Computed values

compound & space group & method & imaginary part of the interband dielectric function at 3 eV & imaginary part of the interband dielectric function at 5 eV \\
\hline
AuPdCa$_{2}$ & P2$_{1}$/m & r2SCAN & 8.0 & 3.9 \\
LaAg8In3 & P3m1 & r2SCAN & 6.8 & 3.7 \\